| Compound | System | Method | Remark | IR intensity per cell with the field normal to the surface [km/mol] |
|---|---|---|---|---|
| adsorbate-free Si(100) with tilted dimers in a p(2×2) arrangement | band of the antisymmetric C-H stretch of CH3 bonded to Si (6 modes per cell) at the reacting site after the step SiMe3Cl → SiMe3* + Cl*, 1.2 nm² cell | rev-vdW-DF2 | not checked against measurements; the product may have lower forms | 15 |
| β-Si3N4(0001) with 6.0 NH2 and 6.0 NH per nm² | band of the rock of CH3 bonded to N (the 2nd highest in wavenumber of 4 such; one mode per cell) at the reacting site after the step N-H* + SiMe3(NMe2) → N-SiMe2(NMe2)* + CH4, 1.5 nm² cell | rev-vdW-DF2 | not checked against measurements; the product may have lower forms | 1.5 |
| α-cristobalite SiO2(101) with 4.9 single silanols per nm² | band of the bend of OH bonded to Si (mixed with the Si-O stretch of OH bonded to Si; the higher in wavenumber of 2 such; 4 modes per cell) at the reacting site after the step Hf-O-H* + HfCl4 → Hf-O-HfCl3* + HCl (earlier: HfCl4 binds at O-H and loses Cl as HCl, then H2O replaces the grafted group's Cl with OH, releasing HCl (three times)), 1.6 nm² cell | r²SCAN+rVV10 | not checked against measurements; the product may have lower forms | 160 |